First-principles data

crystal	space group	functional	remark	formation energy [eV per atom]
Ti3Ir2CoAl3	P-62m	mBEEF	-	-0.84
V2Mo	I4/mmm	optB88-vdW	doubtful: it includes the strain energy of another functional's geometry	-0.09